DFT results

BaLaTe₂ [P6₃/mmc] | r2SCAN+rVV10 | mean atoms-in-molecules (AIM) charge on Ba 1.27 e | mean atoms-in-molecules (AIM) charge on La 1.60 e | mean atoms-in-molecules (AIM) charge on Te -1.43 e
CoLa₂P₃Rh₄ [P4̄m2] | r²SCAN | mean atoms-in-molecules (AIM) charge on La 1.58 e | mean atoms-in-molecules (AIM) charge on Co 0.26 e | mean atoms-in-molecules (AIM) charge on Rh -0.47 e | mean atoms-in-molecules (AIM) charge on P -0.52 e